Computed values

PBEsol run on Ga2AlAs3 (I-4m2), Ge substituting for Ga, under -1.2% of biaxial strain in the (001) plane, 1 in 10 finished: lattice parameter a = 3.963 Å, c-axis length = 17.44 Å, average bond length at the dopant site (4 nearest neighbors) = 2.490 Å, ΔV_atom/V_atom = 0.789 %